Computed values

We ran DFT (r2SCAN) on a Zn atom (neighbours O at 1.85, 1.91, 1.96 and 2.16 Å; nearest metal Zn at 2.75 Å; 2.4 Å from the defect) at an O vacancy (charge +2; the missing O was bonded to 1 In, 1 Ga and 1 Zn; nearest metals In at 2.1 Å, Ga at 2.3 Å, Zn at 2.4 Å, In at 3.0 Å and In at 3.4 Å) in amorphous InGaZnO4 (a-InGaZnO4) (remark: not checked against measurements; a learned potential made the glass; without the cell's charged background, about 0.2 eV higher per unit of positive charge; with the core hole its sign may differ) and found that its initial-state zinc 1s core-electron binding energy minus its mean value in the film without defects is 0.33 eV and its initial-state Zn 1s core-level binding energy shift relative to the same atom in the defect-free structure is 0.48 eV.
We ran DFT (r2SCAN) on a Zn atom (bonded to 4 O; to 5 O without the defect; 1.81 Å from the defect) at an O vacancy (charge 0; the missing O was bonded to 1 In, 1 Ga and 1 Zn; nearest metals Ga at 1.6 Å, Zn at 1.8 Å, In at 2.0 Å, Zn at 3.4 Å and Ga at 3.5 Å) in amorphous 1:2:1 indium-gallium-zinc oxide (remark: not checked against measurements; a learned potential made the glass; with the core hole its sign may differ) and found that its initial-state zinc 1s core-electron binding energy minus its mean value in the film without defects is 0.61 eV and its initial-state Zn 1s core-level binding energy shift relative to the same atom in the defect-free structure is 0.83 eV.
We ran DFT (r2SCAN) on a Zn atom (with a share of the trapped electrons; neighbours O at 1.96, 1.99 and 2.30 Å; nearest metal Zn at 2.42 Å; 3.77 Å from the defect) at interstitial H (charge -1; as a hydroxyl; nearest metals Zn at 2.6 Å, In at 2.7 Å, In at 2.7 Å, In at 2.8 Å and Zn at 3.0 Å) in amorphous 2:1:2 indium-gallium-zinc oxide (remark: not checked against measurements; a learned potential made the glass; metals trap two of the electrons, and in HSE06 such forms are almost never as stable as charge +1; includes a lasting rearrangement of the glass; without the cell's charged background, about 0.2 eV higher per unit of positive charge; with the core hole its sign may differ) and found that its initial-state zinc 1s core-electron binding energy minus its mean value in the film without defects is 0.89 eV and its initial-state Zn 1s core-level binding energy shift relative to the same atom in the defect-free structure is 0.86 eV.
We ran DFT (r2SCAN) on a Zn atom (bonded to 4 O; 2.87 Å from the defect) at interstitial H (charge -1; as H on metal; nearest metals Zn at 1.6 Å, Ga at 2.4 Å, Zn at 2.8 Å, Zn at 2.9 Å and Zn at 3.0 Å) in amorphous 1:3:6 indium-gallium-zinc oxide (remark: not checked against measurements; a learned potential made the glass; usually not the lowest form at this charge; without the cell's charged background, about 0.2 eV higher per unit of positive charge; with the core hole its sign may differ) and found that its initial-state zinc 1s core-electron binding energy minus its mean value in the film without defects is 0.04 eV and its initial-state Zn 1s core-level binding energy shift relative to the same atom in the defect-free structure is 0.07 eV.
When a Zn atom (bonded to 4 O; 3.25 Å from the defect) at an O vacancy holding one H (charge -1; as H on metal; the missing O was bonded to 3 In and 1 Zn; nearest metals In at 2.2 Å, In at 2.2 Å, Zn at 2.3 Å, In at 2.3 Å and Ga at 3.2 Å) in amorphous 4:2:3 indium-gallium-zinc oxide is calculated with DFT (r2SCAN) (remark: not checked against measurements; a learned potential made the glass; it may ionize in a larger cell; metals trap two of the electrons, and in HSE06 such forms are almost never as stable as charge +1; without the cell's charged background, about 0.2 eV higher per unit of positive charge; with the core hole its sign may differ), the initial-state zinc 1s core-electron binding energy minus its mean value in the film without defects is 0.26 eV and the initial-state Zn 1s core-level binding energy shift relative to the same atom in the defect-free structure is -0.03 eV.
When a Zn atom (bonded to 4 O; 2.74 Å from the defect) at interstitial H (charge +1; as a hydroxyl; nearest metals Zn at 2.1 Å, Zn at 2.4 Å, In at 2.6 Å, In at 2.7 Å and Zn at 2.7 Å) in a-InZnO (In:Zn = 1:3) is calculated with DFT (r2SCAN) (remark: not checked against measurements; a learned potential made the glass; includes a lasting rearrangement of the glass; without the cell's charged background, about 0.2 eV higher per unit of positive charge; with the core hole its sign may differ), the initial-state zinc 1s core-electron binding energy minus its mean value in the film without defects is 0.06 eV and the initial-state Zn 1s core-level binding energy shift relative to the same atom in the defect-free structure is 0.01 eV.
We ran DFT (r2SCAN) on a Zn atom (neighbours O at 1.96, 1.98, 1.99 and 2.01 Å; nearest metal Zn at 2.89 Å; 2.5 Å from the defect) at interstitial H (charge +1; as a hydroxyl; nearest metals Zn at 2.3 Å, Zn at 2.5 Å, Zn at 2.5 Å, In at 2.6 Å and Ga at 2.7 Å) in amorphous 1:1:4 indium-gallium-zinc oxide (remark: not checked against measurements; a learned potential made the glass; without the cell's charged background, about 0.2 eV higher per unit of positive charge; with the core hole its sign may differ) and found that its initial-state zinc 1s core-electron binding energy minus its mean value in the film without defects is 0.35 eV and its initial-state Zn 1s core-level binding energy shift relative to the same atom in the defect-free structure is 0.15 eV.
We ran DFT (r2SCAN) on a Zn atom (bonded to 4 O; 3.69 Å from the defect) at an O vacancy holding two H (charge +2; as one H on metal and a hydroxyl; the missing O was bonded to 2 Ga and 1 Zn; nearest metals Ga at 1.8 Å, Ga at 1.9 Å, Zn at 2.3 Å, Zn at 2.7 Å and Zn at 3.6 Å) in amorphous Ga-Zn oxide (Ga:Zn = 1:2) (remark: not checked against measurements; a learned potential made the glass; without the cell's charged background, about 0.2 eV higher per unit of positive charge; with the core hole its sign may differ) and found that its initial-state zinc 1s core-electron binding energy minus its mean value in the film without defects is 0.20 eV and its initial-state Zn 1s core-level binding energy shift relative to the same atom in the defect-free structure is 0.02 eV.
When a Zn atom (bonded to 4 O; 3.03 Å from the defect) at an O vacancy holding one H (charge +1; as H on metal; the missing O was bonded to 1 In and 3 Zn; nearest metals Zn at 1.9 Å, Zn at 2.0 Å, Zn at 2.2 Å, In at 2.4 Å and Zn at 3.0 Å) in amorphous In-Zn oxide (In:Zn = 1:1) is calculated with DFT (r2SCAN) (remark: not checked against measurements; a learned potential made the glass; without the cell's charged background, about 0.2 eV higher per unit of positive charge; with the core hole its sign may differ), the initial-state zinc 1s core-electron binding energy minus its mean value in the film without defects is -0.24 eV and the initial-state Zn 1s core-level binding energy shift relative to the same atom in the defect-free structure is -0.15 eV.
When a Zn atom (bonded to 5 O; to 4 O without the defect; 2.98 Å from the defect) at an O vacancy holding one H (charge +1; as H on metal; the missing O was bonded to 3 In and 1 Zn; nearest metals Zn at 1.6 Å, In at 2.1 Å, In at 2.6 Å, Zn at 3.0 Å and In at 3.0 Å) in amorphous 5:1:3 indium-gallium-zinc oxide is calculated with DFT (r2SCAN) (remark: not checked against measurements; a learned potential made the glass; without the cell's charged background, about 0.2 eV higher per unit of positive charge; with the core hole its sign may differ), the initial-state zinc 1s core-electron binding energy minus its mean value in the film without defects is -0.35 eV and the initial-state Zn 1s core-level binding energy shift relative to the same atom in the defect-free structure is -0.48 eV.
We ran DFT (r2SCAN) on a Zn atom (bonded to 4 O; to 5 O without the defect; 2.65 Å from the defect) at interstitial H (charge +1; as a hydroxyl; nearest metals Zn at 2.3 Å, Ga at 2.4 Å, Zn at 2.7 Å, In at 2.8 Å and Ga at 2.9 Å) in amorphous 3:1:2 indium-gallium-zinc oxide (remark: not checked against measurements; a learned potential made the glass; without the cell's charged background, about 0.2 eV higher per unit of positive charge; with the core hole its sign may differ) and found that its initial-state zinc 1s core-electron binding energy minus its mean value in the film without defects is -0.02 eV and its initial-state Zn 1s core-level binding energy shift relative to the same atom in the defect-free structure is 0.22 eV.
When a Zn atom (bonded to 4 O; 2.58 Å from the defect) at interstitial H (charge -1; as a hydroxyl; nearest metals Zn at 2.3 Å, Zn at 2.4 Å, Ga at 2.5 Å, Zn at 2.5 Å and Zn at 2.6 Å) in a-GaZnO (Ga:Zn = 1:5) is calculated with DFT (r2SCAN) (remark: not checked against measurements; a learned potential made the glass; it may ionize in a larger cell; metals trap two of the electrons, and in HSE06 such forms are almost never as stable as charge +1; includes a lasting rearrangement of the glass; without the cell's charged background, about 0.2 eV higher per unit of positive charge; with the core hole its sign may differ), the initial-state zinc 1s core-electron binding energy minus its mean value in the film without defects is 0.41 eV and the initial-state Zn 1s core-level binding energy shift relative to the same atom in the defect-free structure is 0.09 eV.
We ran DFT (r2SCAN) on a Zn atom (bonded to 4 O; to 5 O without the defect; 2.57 Å from the defect) at an O vacancy (charge +2; the missing O was bonded to 2 Ga and 2 Zn; nearest metals Ga at 1.8 Å, Zn at 2.3 Å, Zn at 2.6 Å, Ga at 2.6 Å and Zn at 3.0 Å) in a-GaZnO (Ga:Zn = 2:1) (remark: not checked against measurements; a learned potential made the glass; includes a lasting rearrangement of the glass; without the cell's charged background, about 0.2 eV higher per unit of positive charge; with the core hole its sign may differ) and found that its initial-state zinc 1s core-electron binding energy minus its mean value in the film without defects is -0.06 eV and its initial-state Zn 1s core-level binding energy shift relative to the same atom in the defect-free structure is 0.37 eV.
We ran DFT (r2SCAN) on a Zn atom (bonded to 4 O; 3.39 Å from the defect) at interstitial H (charge +1; as a hydroxyl; nearest metals Zn at 2.5 Å, Zn at 2.5 Å, Zn at 2.6 Å, Zn at 2.7 Å and Zn at 2.8 Å) in a-InZnO (In:Zn = 1:5) (remark: not checked against measurements; a learned potential made the glass; includes a lasting rearrangement of the glass; without the cell's charged background, about 0.2 eV higher per unit of positive charge; with the core hole its sign may differ) and found that its initial-state zinc 1s core-electron binding energy minus its mean value in the film without defects is 0.12 eV and its initial-state Zn 1s core-level binding energy shift relative to the same atom in the defect-free structure is 0.05 eV.
When a Zn atom (bonded to 6 O; 2.50 Å from the defect) at interstitial H (charge -1; as a hydroxyl; nearest metals Zn at 2.5 Å, Zn at 2.5 Å, Zn at 2.6 Å, In at 2.7 Å and In at 2.7 Å) in amorphous 2:1:3 indium-gallium-zinc oxide is calculated with DFT (r2SCAN) (remark: not checked against measurements; a learned potential made the glass; metals trap two of the electrons, and in HSE06 such forms are almost never as stable as charge +1; includes a lasting rearrangement of the glass; without the cell's charged background, about 0.2 eV higher per unit of positive charge; with the core hole its sign may differ), the initial-state zinc 1s core-electron binding energy minus its mean value in the film without defects is -0.84 eV and the initial-state Zn 1s core-level binding energy shift relative to the same atom in the defect-free structure is -0.37 eV.
When a Zn atom (bonded to 5 O; 3.20 Å from the defect) at interstitial H (charge -1; as H on metal; nearest metals In at 1.8 Å, Zn at 2.2 Å, Zn at 2.5 Å, Zn at 3.2 Å and In at 3.3 Å) in amorphous 5:1:6 indium-gallium-zinc oxide is calculated with DFT (r2SCAN) (remark: not checked against measurements; a learned potential made the glass; usually not the lowest form at this charge; without the cell's charged background, about 0.2 eV higher per unit of positive charge; with the core hole its sign may differ), the initial-state zinc 1s core-electron binding energy minus its mean value in the film without defects is -0.18 eV and the initial-state Zn 1s core-level binding energy shift relative to the same atom in the defect-free structure is -0.07 eV.
When a Zn atom (bonded to 4 O; 3.70 Å from the defect) at an O vacancy holding two H (charge +2; as one H on metal and a hydroxyl; the missing O was bonded to 2 Ga and 1 Zn; nearest metals Ga at 1.7 Å, Ga at 2.1 Å, Zn at 2.2 Å, Zn at 3.3 Å and Zn at 3.5 Å) in a-GaZnO (Ga:Zn = 1:1) is calculated with DFT (r2SCAN) (remark: not checked against measurements; a learned potential made the glass; without the cell's charged background, about 0.2 eV higher per unit of positive charge; with the core hole its sign may differ), the initial-state zinc 1s core-electron binding energy minus its mean value in the film without defects is -0.02 eV and the initial-state Zn 1s core-level binding energy shift relative to the same atom in the defect-free structure is -0.15 eV.